Compound  Case  Method  Average transverse effective charge Z*T of Cd [e]  Average transverse effective charge Z*T of Hf [e]  Average transverse effective charge Z*T of Zr [e]  Average transverse effective charge Z*T of O [e]
P21/c monoclinic phase of Hf0.5Zr0.5O2 with Cd dopants at 3.12% of cation sites and charge-neutralizing O vacancies at 1.56% of sites  no applied stress, one SQS realization with cell contents Zr16Hf15CdO63  r²SCAN+rVV10  2.45  5.16  5.24  -2.60